Q: What does r²SCAN give for VNi14In [P4/mmm]?
A: The μ_0M_s is 0.43 T and the Fermi-level spin polarization is -75 %.

Task: estimate the r²SCAN result for tetragonal Fe5Mn2SiB2 [P4/mbm].
Answer: μ_0M_s 0.39 T and Fermi-level spin polarization 30 %

Task: estimate the r²SCAN+U result for Ag3NiF6 [P21/c].
Answer: μ_0M_s 0.087 T

Q: What does r²SCAN give for tetragonal Fe4CrV5 [P4/mmm]?
A: The μ_0M_s is 0.25 T and the Fermi-level spin polarization is 16 %.

Task: estimate the r²SCAN+rVV10 result for cubic Yb2S3 [Ia-3].
Answer: μ_0M_s 0.095 T and Fermi-level spin polarization -39 %

Task: estimate the r²SCAN+U+rVV10 result for monoclinic VN3H9F3 [P2_1/c].
Answer: μ_0M_s 0.18 T

Q: What does r²SCAN give for ScHfN [P3m1]?
A: The μ_0M_s is 0.082 T and the Fermi-level spin polarization is 55 %.

Q: What does r²SCAN+U give for monoclinic Mn5LaSr4O13 [P2/m]?
A: The μ_0M_s is 0.48 T and the Fermi-level spin polarization is 100 %.